Task: estimate the r2SCAN+rVV10 result for tetraisopropoxohafnium adsorbed on a full inhibitor layer of acetylacetone (enol) (bound by Hacac + NH2* → C5H7O2* + NH3; 3.4 per nm²), less one molecule per cell, on a-Si3N4 slab terminated by NH2 (4.3 nm⁻²) and NH (4.3 nm⁻²) (lateral cell area: 1.16 nm²) (remark: crowded by its periodic images; one patch of a glass that a learned potential made; the slab has a lower form).
Answer: nearest-neighbour distance from the molecule's Hf to inhibitor O 2.26 Å, height of the precursor Hf atom above the topmost heavy atom of the undisturbed layer 2.3 Å and total Bader charge of the adsorbed molecule -0.03 e